Calculated properties

With r2SCAN+rVV10, we obtain for HF on hydroxylated m-HfO2(-111) (2.3 terminal OH, 2.3 bridging OH, 2.3 H2O per nm²) (coverage 0.76 × 10¹⁴ cm⁻², molecular state) (remark: at best metastable, as a reacted form is lower in r2SCAN+rVV10) a net Bader charge on the adsorbate of -0.06 e and a vacuum level shift on adsorption of 0.36 eV.

With r2SCAN+rVV10, we obtain for wz-AlN:Ca,Ge with 12.5% Ca and 12.5% Ge as percentages of all cation sites (cell and ions relaxed to zero stress, single Al36Ca6Ge6N48 SQS cell) a density of 3.579 g/cm³, an effective polar phonon frequency (perpendicular to c) of 598 cm-1 and an effective polar phonon frequency (along c) of 564 cm-1.